DFT-LDA predicts that a (0 1 2)-oriented TcMo2VU8 surface (space group No. 47) has an E_surf of 2.6 J/m².
r²SCAN gives a (0 0 1)-oriented Ag3SbTe4 surface (space group No. 121) an E_surf of 0.2 J/m².
r²SCAN gives a (10-11)-oriented Hf6Ga12ScLa6Ca6SbO48 surface (space group No. 148) (remark: may be polar) an E_surf of 1.5 J/m².
r²SCAN predicts that the (311) surface of Mg4SiAs (space group Cmmm) has an E_surf of 0.4 J/m².
r²SCAN+rVV10 gives the (02-21) surface of Au2Sn (space group P-3m1) an E_surf of 0.7 J/m².
r²SCAN gives a (1 1 2)-oriented Ta2Eu3O8 surface (space group No. 88) an E_surf of 0.8 J/m².
r²SCAN predicts that a (1 0 0)-oriented ScSbO4 surface (space group No. 119) has an E_surf of 1.2 J/m².
r²SCAN gives a (1 0 0)-oriented Re2Pb2O9 surface (space group No. 2) an E_surf of 0.1 J/m².
r²SCAN+rVV10 gives a (1 0 1)-oriented PbAs2Te4 surface (space group No. 12) an E_surf of 0.3 J/m².
r²SCAN predicts that the (301) surface of CaIn4Sn4 (space group I4/mmm) has an E_surf of 0.4 J/m².
r²SCAN predicts that a (0 0 1)-oriented K2GeH2 surface (space group No. 2) has an E_surf of 0.1 J/m².
r²SCAN predicts that a (3 1 0)-oriented TaO surface (space group No. 221) has an E_surf of 2.1 J/m².
r²SCAN predicts that a (10-11)-oriented Mo2Rb3N5 surface (space group No. 167) has an E_surf of 0.7 J/m².
r²SCAN gives the (310) surface of Zr2GeN4 (space group Fd-3m) an E_surf of 1.4 J/m².
r²SCAN predicts that a (10-11)-oriented Al3Tc3Hf2Sc4 surface (space group No. 164) has an E_surf of 1.9 J/m².
r²SCAN+rVV10 gives a (10-17)-oriented RhKSe2 surface (space group No. 166) an E_surf of 0.7 J/m².
r²SCAN predicts that a (03-32)-oriented Sn5Ti4O18 surface (space group No. 150) has an E_surf of 1.4 J/m².
r²SCAN predicts that a (2-1-13)-oriented NbTaN3 surface (space group No. 148) has an E_surf of 1.7 J/m².
r²SCAN+rVV10 gives a (1 1 0)-oriented SnCu2Mg2Ge surface (space group No. 115) an E_surf of 1.3 J/m².
r²SCAN+rVV10 gives a (01-12)-oriented Cd2LaNaTe2S2 surface (space group No. 166) an E_surf of 0.5 J/m².
r²SCAN+rVV10 predicts that a (10-11)-oriented Dy9H11S8 surface (space group No. 166) has an E_surf of 1.1 J/m².
r²SCAN predicts that the (31-1) surface of ZrTi3N3 (space group Cm) has an E_surf of 1.6 J/m².
r²SCAN+rVV10 predicts that a (0 0 1)-oriented RhSr3 surface (space group No. 12) has an E_surf of 0.3 J/m².
r²SCAN gives the (0001) surface of CrSi2-type WAl2 (space group P6222) an E_surf of 2.0 J/m².
r²SCAN+rVV10 predicts that a (01-15)-oriented AsPO4 surface (space group No. 146) has an E_surf of 0.6 J/m².
r²SCAN gives a (1 0 0)-oriented Mn2VTa surface (space group No. 225) (spin polarisation off) an E_surf of 3.9 J/m².
r²SCAN gives a (0001)-oriented Ta2SnO6 surface (space group No. 162) (remark: may be polar) an E_surf of 0.8 J/m².
r²SCAN+rVV10 gives a (1 0 0)-oriented SnAg3Ge3SiP6 surface (space group No. 8) (remark: may be polar) an E_surf of 1.1 J/m².
r²SCAN gives a (01-12)-oriented Sn6InZn7K3Sb10 surface (space group No. 161) (remark: perhaps lowered by a distortion) an E_surf of 0.4 J/m².
r²SCAN+rVV10 gives a (20-21)-oriented Au3PbRbSi2Te6 surface (space group No. 149) (remark: perhaps lowered by a distortion) an E_surf of 0.4 J/m².
r²SCAN gives a (1 1 0)-oriented RuSc3N surface (space group No. 221) (remark: perhaps lowered by a distortion) an E_surf of 1.8 J/m².
r²SCAN predicts that a (1 1 0)-oriented ZnPb3O4 surface (space group No. 218) (remark: perhaps lowered by a distortion) has an E_surf of 0.1 J/m².